Simulation summary

reaction Ti(N(CH3)2)3Cp(NH)* → Ti(N(CH3)2)2Cp(NH)* + N(CH3)2* on N/Ti-terminated TiN(100) by rev-vdW-DF2 -> transition-state Ti–N bond length for the bond being broken 2.72 Å, ν_imag of the transition state (magnitude, slab frozen) 59 cm-1, net adsorbate charge at the transition state from Bader analysis -1.17 e, zero-point energy correction to the forward activation energy -0.02 eV